When LaMnSiN (space group P4/nmm) is calculated with DFT (r2SCAN), the DOS within ~0.4 eV of E_F is 0.552 states/eV per atom, the spin polarization around the Fermi energy is -31.43 % and the highest spin moment of any atom is 2.440 Bohr magnetons.
When a neutral Sr vacancy in SrIn5 (space group P6/mmm) (36-atom cell) is calculated with HISS (remark: doubtful), the DOS within ~0.4 eV of E_F is 0.417 states/eV per atom.
We ran AM05 on an As_Sb center (next to 4 Ga and 2 Sb) in orthorhombic ordered In0.4Ga0.6Sb (space group F222) (site fraction 1/15) and found that its DOS within ~0.4 eV of E_F is 0.411 states/eV per atom.
When a Pt_Sn center in hexagonal Ti3Sn (site fraction 1/6) is calculated with DFT (PBEsol), the DOS within ~0.4 eV of E_F is 1.225 states/eV per atom.
When a neutral Ru vacancy (site 2 of 3) in Ti2Ru3Ir3Al4 (space group Imm2) (24-atom cell) is calculated with HSEsol, the DOS within ~0.4 eV of E_F is 0.142 states/eV per atom.
We ran hybrid DFT (HSE06) on trigonal Ti2Pd3In (space group P-3m1) and found that its DOS within ~0.4 eV of E_F is 0.611 states/eV per atom.
When a Mn_Pd center in trigonal Pd2In3 (space group P-3m1) (site fraction 1/12) is calculated with hybrid DFT (HSE06) (remark: doubtful), the DOS within ~0.4 eV of E_F is 0.259 states/eV per atom and the spin polarization around the Fermi energy is 0.95 %.
We ran N12 on monoclinic LiScTiRuO6 (space group P21) and found that its DOS within ~0.4 eV of E_F is 0.342 states/eV per atom, its spin polarization around the Fermi energy is -65.50 % and its highest spin moment of any atom is 1.351 Bohr magnetons.
We ran optB88-vdW on rhombohedral Ca3Zn5Ru2O12 (space group R32) (remark: doubtful) and found that its DOS within ~0.4 eV of E_F is 0.325 states/eV per atom.
When O substituting for N (next to 1 Hf and 5 Ti) in HfTi5N4 (space group P-1) (1 in 12) is calculated with GAM, the DOS within ~0.4 eV of E_F is 0.565 states/eV per atom.
We ran DFT (r2SCAN) on N substituting for C (next to 3 Hf and 3 Ta) in Hf5TaC2 (space group P3m1) (5.56% N) and found that its DOS within ~0.4 eV of E_F is 0.705 states/eV per atom.
When Pd3Au2AgSn6 (space group C2/m) is calculated with hybrid DFT (HSE06), the DOS within ~0.4 eV of E_F is 0.295 states/eV per atom.
When a V_Mn (q = 0) center (14-fold site) in monoclinic TiMn12 (space group C2/m) (26-atom supercell) is calculated with DFT (PBEsol), the DOS within ~0.4 eV of E_F is 1.326 states/eV per atom, the spin polarization around the Fermi energy is -0.34 %, the total spin moment m_s of the cell is 2.257 Bohr magnetons and the highest spin moment of any atom is 1.889 Bohr magnetons.
We ran BEEF-vdW on a Pt_Cu (q = 0) center in monoclinic NbPt5Cu2 (space group C2/m) (32-atom supercell) and found that its DOS within ~0.4 eV of E_F is 0.639 states/eV per atom.
We ran DFT (r2SCAN) on a B_C center (next to 6 V) in trigonal VTaCSi (space group P-3m1) (site fraction 1/8) and found that its DOS within ~0.4 eV of E_F is 0.389 states/eV per atom.
We ran SG4 on Sc6Cu5Zn (space group Cmmm) and found that its DOS within ~0.4 eV of E_F is 0.839 states/eV per atom.
We ran DFT (r2SCAN) on Hf substituting for Ta in TaW6Mo (space group P4/mmm) (1 in 4) and found that its DOS within ~0.4 eV of E_F is 0.384 states/eV per atom.
We ran hybrid DFT (HSE06) on a Ga_Sc (q = 0) center (17-fold site) in monoclinic Sc3Cu6Ga5 (space group C2/m) (28-atom supercell) and found that its DOS within ~0.4 eV of E_F is 0.347 states/eV per atom.
We ran DFT (LDA) on Fe11Si5 (space group Pm-3m) and found that its DOS within ~0.4 eV of E_F is 0.862 states/eV per atom, its spin polarization around the Fermi energy is 28.76 % and its highest spin moment of any atom is 2.398 Bohr magnetons.
We ran DFT (PBEsol) on a Bi_Sc (q = 0) center in orthorhombic Sc2IrBiO8 (space group Cmmm) (24-atom supercell) (remark: not the ground state) and found that its DOS within ~0.4 eV of E_F is 0.287 states/eV per atom, its spin polarization around the Fermi energy is -10.24 %, its total spin moment m_s of the cell is 0.374 Bohr magnetons and its highest spin moment of any atom is 0.621 Bohr magnetons.
We ran DFT (PBEsol) on a Ga_Si center in tetragonal HfRu2Si2 (space group I4/mmm) (site fraction 1/10) and found that its DOS within ~0.4 eV of E_F is 0.429 states/eV per atom.
We ran DFT (r2SCAN) on a neutral S vacancy (site 2 of 3) in HfZrS3Te (space group P-3m1) (36-atom cell) and found that its DOS within ~0.4 eV of E_F is 0.358 states/eV per atom.
When a Co_Al (q = 0) center in trigonal CoCuAl (space group P3m1) (27-atom supercell) is calculated with DFT (r2SCAN), the DOS within ~0.4 eV of E_F is 0.543 states/eV per atom, the spin polarization around the Fermi energy is -40.94 %, the total spin moment m_s of the cell is 14.23 Bohr magnetons and the highest spin moment of any atom is 1.622 Bohr magnetons.
When MgNi2O4 (space group C2/m) is calculated with DFT (PBEsol), the DOS within ~0.4 eV of E_F is 0.429 states/eV per atom, the spin polarization around the Fermi energy is 78.52 % and the highest spin moment of any atom is 0.839 Bohr magnetons.